Simulation summary

Hg2MgSTe2 (space group I-4m2), -0.5% equibiaxial strain in (110) by B3PW91 → computed energy band gap 1.3 eV
TaAg5 (space group C2/m) by DFT-r2SCAN → density of electronic states g(E) within roughly 0.2 eV on either side of the Fermi level 0.406 states/eV per atom, Voigt–Reuss–Hill shear modulus 39.46 GPa, Young's modulus (Voigt–Reuss–Hill average) 107.2 GPa, Hill-averaged Poisson ratio 0.358, longitudinal wave velocity of the polycrystalline aggregate 3.926 km s⁻¹, shear sound speed (polycrystalline) 1.845 km s⁻¹
C2P2Te3 (space group Pnma) by r2SCAN+rVV10 → orientationally averaged effective hole mass (harmonic average) 1.165 m₀
CoV3Ge2 (space group P3m1) by DFT-r2SCAN (remark: doubtful) → density of electronic states g(E) within roughly 0.4 eV on either side of the Fermi level 0.671 states/eV per atom, spin polarization P close to the Fermi level 2.96 %, maximum atom-resolved spin moment 1.433 μ_B
Zn2SnSiO6 (space group R3) by SevenNet-0 (machine-learned potential) → mean atomic volume 10 Å3/atom
PbGeSi (space group P-3m1), +1.2% biaxial strain in the (0001) plane by DFT-HSE06 → computed energy band gap 0.0 eV
Pt2PdCo3 (space group P3m1) by DFT-PBEsol → magnetic moment 1.1 Bohr magnetons per atom
Sr2FeAsO6 (space group I4/m), FM by HLE17 → energy at which optical absorption first reaches 10 per micrometre 1.645 eV, optical reflectivity at a wavelength of 589 nm 27.70 %, refractive index n (λ = 589 nm) 2.613, extinction coefficient at 589 nm 1.184, refractive index n (λ = 193 nm) 1.772, extinction coefficient at 193 nm 0.332
Ba2TiSnO6 (space group Fm-3m) by DFT-PBEsol → mean atomic volume 13 Å3/atom
Hf3Bi2Sb (space group Cmcm) by DFT-PBEsol → density of electronic states g(E) within roughly 0.4 eV on either side of the Fermi level 0.497 states/eV per atom, Voigt–Reuss–Hill shear modulus 60.23 GPa, Young's modulus (Voigt–Reuss–Hill average) 151.3 GPa, Hill-averaged Poisson ratio 0.256, longitudinal wave velocity of the polycrystalline aggregate 3.796 km s⁻¹, shear sound speed (polycrystalline) 2.173 km s⁻¹
Sn3SiO8 (space group I-42m) by AM05 → me* 0.19 m₀
GeSi7 (space group I-42m) by DFT-r2SCAN → mean atomic volume 20 Å3/atom